Simulation summary

* Nb$_{3}$Al [Pm-3n, cubic], freestanding NW (wire axis ∥ [111], D = 0.63 nm), 16 atoms per repeat, as Al4Nb12, 300 K, current along the wire: RPBE on rescaled r²SCAN geometries (remark: not checked against measurements; partly reconstructed from the ideal cut; functionals differ widely on its moments; its moments gain little, and may vanish with more k-points; gapped, so only thermal carriers conduct and the value is very unsure) G$_{ball}$ 0.258 G₀, specific ballistic conductance G$_{b}$/A 0.0630 ×10¹⁵ S/m², specific ballistic conductance (G/A) divided by its bulk value 0.0626, relative conductivity σ/σ$_{bulk}$ (constant-τ approximation, same τ for both) 0.0238
* TiSi$_{2}$ [Cmcm, orthorhombic], freestanding NW (wire axis ∥ [001], D = 0.45 nm), 4 atoms per repeat, as TiSi3, 300 K, current along the wire: PBEsol on rescaled r²SCAN geometries (remark: not checked against measurements; partly reconstructed from the ideal cut) G$_{ball}$ 1.87 G₀, specific ballistic conductance G$_{b}$/A 0.921 ×10¹⁵ S/m², specific ballistic conductance (G/A) divided by its bulk value 2.40, relative conductivity σ/σ$_{bulk}$ (constant-τ approximation, same τ for both) 1.86, majority-spin fraction of the ballistic conductance 95 %